Computed values

Au2AgSn (P-6m2)
functional: PBEsol
product of resistivity and electron mean free path along the c direction: 9.669 10⁻¹⁶ Ω m²

cubic TiC, -1.2% biaxial strain in the (001) plane
functional: PBEsol
product of resistivity and electron mean free path along the c direction: 22.98 10⁻¹⁶ Ω m²
energy difference ΔE with respect to the unstrained lattice: 5.724 meV/atom
avg. in-plane stress (+ = tension): -7.978 GPa

Ta2ZrC3 (P-3m1)
functional: PBEsol
product of resistivity and electron mean free path along the c direction: 9.707 10⁻¹⁶ Ω m²

Ti2NbC3 (P-3m1)
functional: r2SCAN
product of resistivity and electron mean free path along the c direction: 11.59 10⁻¹⁶ Ω m²

NbGeSb (P4/nmm)
functional: PBEsol
product of resistivity and electron mean free path along the c direction: 50.44 10⁻¹⁶ Ω m²

α-Ti (P63/mmc), at 3 GPa
functional: r2SCAN
product of resistivity and electron mean free path along the c direction: 10.26 10⁻¹⁶ Ω m²

NbN (P-62m)
functional: PBEsol
product of resistivity and electron mean free path along the c direction: 31.82 10⁻¹⁶ Ω m²

Pt5Ca (P6/mmm)
functional: r2SCAN
product of resistivity and electron mean free path along the c direction: 8.592 10⁻¹⁶ Ω m²

alpha-WC
functional: PBEsol
product of resistivity and electron mean free path along the c direction: 27.88 10⁻¹⁶ Ω m²

ZnNaSb (P4/nmm), at 2 GPa
functional: PBEsol
product of resistivity and electron mean free path along the c direction: 460.2 10⁻¹⁶ Ω m²

AlNaSi (P4/nmm), -2% biaxial strain in the (001) plane
functional: PBEsol
remark: doubtful
product of resistivity and electron mean free path along the c direction: 457.2 10⁻¹⁶ Ω m²

hcp Zn
functional: LDA
product of resistivity and electron mean free path along the c direction: 8.407 10⁻¹⁶ Ω m²

L12 Pd3La, -3.6% biaxial strain in the (001) plane, other dimensions held
functional: PBEsol
product of resistivity and electron mean free path along the c direction: 17.52 10⁻¹⁶ Ω m²
energy difference ΔE with respect to the unstrained lattice: 45.99 meV/atom
avg. in-plane stress (+ = tension): -12.80 GPa

HfZrSiN3 (I4mm)
functional: r2SCAN
product of resistivity and electron mean free path along the c direction: 102.4 10⁻¹⁶ Ω m²

Sn3Ag (P-6m2)
functional: r2SCAN
product of resistivity and electron mean free path along the c direction: 11.77 10⁻¹⁶ Ω m²

Ga2Li3 (R-3m)
functional: PBEsol
product of resistivity and electron mean free path along the c direction: 17.92 10⁻¹⁶ Ω m²

ZrGeSb (P4/nmm), on the lattice of TiGeSb
functional: r2SCAN
product of resistivity and electron mean free path along the c direction: 62.22 10⁻¹⁶ Ω m²

breithauptite (NiSb) (P63/mmc), at 15 GPa
functional: PBEsol
product of resistivity and electron mean free path along the c direction: 10.36 10⁻¹⁶ Ω m²

TiTaC2 (P4/mmm), 1 + 1 superlattice
functional: PBEsol
product of resistivity and electron mean free path along the c direction: 9.314 10⁻¹⁶ Ω m²

L12 Ga3Sc, -1.5% biaxial strain in the (111) plane
functional: PBEsol
product of resistivity and electron mean free path along the c direction: 8.926 10⁻¹⁶ Ω m²
energy difference ΔE with respect to the unstrained lattice: 3.827 meV/atom
avg. in-plane stress (+ = tension): -2.400 GPa

Hf2TaN3 (P-6m2)
functional: PBEsol
product of resistivity and electron mean free path along the c direction: 20.62 10⁻¹⁶ Ω m²

RhO2 (P42/mnm), at 1.5 GPa
functional: r2SCAN
product of resistivity and electron mean free path along the c direction: 12.22 10⁻¹⁶ Ω m²

MoVHfC2 (R3m), on the lattice of TiVMoC2
functional: PBEsol
product of resistivity and electron mean free path along the c direction: 14.46 10⁻¹⁶ Ω m²

B32 GaLi, -2% biaxial strain in the (001) plane
functional: PBEsol
remark: doubtful
product of resistivity and electron mean free path along the c direction: 30.80 10⁻¹⁶ Ω m²

Ta2W3 (R-3m)
functional: PBEsol
product of resistivity and electron mean free path along the c direction: 12.03 10⁻¹⁶ Ω m²

VMoC (I-4m2)
functional: PBEsol
product of resistivity and electron mean free path along the c direction: 32.01 10⁻¹⁶ Ω m²
νH: 0.260
polycrystalline P-wave velocity: 7.330 km s⁻¹
polycrystalline transverse sound velocity: 4.177 km s⁻¹
Debye characteristic temperature from elastic data: 610.6 K

W2TiN3 (P-6m2)
functional: PBEsol
product of resistivity and electron mean free path along the c direction: 16.57 10⁻¹⁶ Ω m²

Sm-type Li
functional: r2SCAN
product of resistivity and electron mean free path along the c direction: 9.652 10⁻¹⁶ Ω m²
energy relative to the body-centred cubic (bcc) structure: -2.68 meV/atom

Ag2YB2C (I4/mmm), on the lattice of YNi2B2C
functional: r2SCAN
product of resistivity and electron mean free path along the c direction: 15.04 10⁻¹⁶ Ω m²

TiTaCu2 (P-6m2)
functional: r2SCAN
product of resistivity and electron mean free path along the c direction: 8.600 10⁻¹⁶ Ω m²

cubic antiperovskite MgCNi3, -3.6% biaxial strain in the (001) plane
functional: r²SCAN+rVV10
product of resistivity and electron mean free path along the c direction: 10.33 10⁻¹⁶ Ω m²

CuAgSb2 (P-3m1)
functional: PBEsol
remark: doubtful
product of resistivity and electron mean free path along the c direction: 10.90 10⁻¹⁶ Ω m²